| Formula | Space group | System | Method | Remark | Result |
|---|---|---|---|---|---|
| scandium gallium bromide (ScGaBr₆) | Fm3̄m, no. 225 | - | DFT (PBEsol) | - | Poisson's ratio (Hill average) 0.265; longitudinal speed of sound in a polycrystal 4.201 km/s; transverse speed of sound in a polycrystal 2.375 km/s; elastic Debye temperature 242.7 K |
| barium tungsten indium oxide (Ba₂WInO₆) | Fm3̄m, no. 225 | on the lattice of Ba2WAlO6 | optPBE-vdW | - | Poisson's ratio (Hill average) 0.324; longitudinal speed of sound in a polycrystal 6.738 km/s; transverse speed of sound in a polycrystal 3.437 km/s; elastic Debye temperature 490.1 K |
| pyrite-type ruthenium disulphide | - | - | r2SCAN+D3(BJ) | - | Poisson's ratio (Hill average) 0.212; longitudinal speed of sound in a polycrystal 7.714 km/s; transverse speed of sound in a polycrystal 4.666 km/s; elastic Debye temperature 627.1 K |
| Pt-Ni compound PtNi | Pmmn, no. 59 | - | DFT (PBEsol) | - | Poisson's ratio (Hill average) 0.345; longitudinal speed of sound in a polycrystal 4.744 km/s; transverse speed of sound in a polycrystal 2.305 km/s; elastic Debye temperature 328.5 K |
| scandium lead telluride (Sc₄PbTe₃) | Pm3̄m, no. 221 | - | DFT (r2SCAN) | - | Poisson's ratio (Hill average) 0.260; longitudinal speed of sound in a polycrystal 4.361 km/s; transverse speed of sound in a polycrystal 2.482 km/s; elastic Debye temperature 278.0 K |
| double perovskite barium manganese tungstate | Fm3̄m, no. 225 | - | DFT (PBEsol) | not the ground state | Poisson's ratio (Hill average) 0.290; longitudinal speed of sound in a polycrystal 5.188 km/s; transverse speed of sound in a polycrystal 2.822 km/s; elastic Debye temperature 393.3 K |
| W-Sn compound W₃Sn | Pm3̄n, no. 223 | - | DFT (r2SCAN) | - | Poisson's ratio (Hill average) 0.301; longitudinal speed of sound in a polycrystal 5.030 km/s; transverse speed of sound in a polycrystal 2.682 km/s; elastic Debye temperature 348.6 K |
| Cr-Al compound Cr₇Al | I4/mmm, no. 139 | - | DFT (r2SCAN) | - | Poisson's ratio (Hill average) 0.294; longitudinal speed of sound in a polycrystal 7.636 km/s; transverse speed of sound in a polycrystal 4.128 km/s; elastic Debye temperature 605.2 K |
| thallium copper selenide (TlCuSe) | P6₃/mmc, no. 194 | - | DFT (PBEsol) | - | Poisson's ratio (Hill average) 0.333; longitudinal speed of sound in a polycrystal 3.032 km/s |
| Cu-Ni compound CuNi | Pmma, no. 51 | on the lattice of CuPt | DFT (r2SCAN) | - | Poisson's ratio (Hill average) 0.240; longitudinal speed of sound in a polycrystal 3.521 km/s; transverse speed of sound in a polycrystal 2.060 km/s; elastic Debye temperature 285.9 K |
| thallium ytterbium bromide (TlYbBr₃) | Pm3̄m, no. 221 | on the lattice of CsYbBr3 | DFT (PBEsol) | - | Poisson's ratio (Hill average) 0.294; longitudinal speed of sound in a polycrystal 2.499 km/s; transverse speed of sound in a polycrystal 1.350 km/s; elastic Debye temperature 137.3 K |
| Si₃Bi₄ | P4̄3m, no. 215 | - | DFT (r2SCAN) | - | Poisson's ratio (Hill average) 0.292; longitudinal speed of sound in a polycrystal 3.162 km/s; transverse speed of sound in a polycrystal 1.713 km/s; elastic Debye temperature 180.5 K |